Calculated properties

* monoclinic Zr2TiPt2Ni in P2_1/m: HSE06 hybrid DFT (remark: doubtful: it includes the strain energy of another functional's geometry) energy of mixing from Ti3Pt2Ni and Zr3Pt2Ni in the P21/m structure 16.18 meV/atom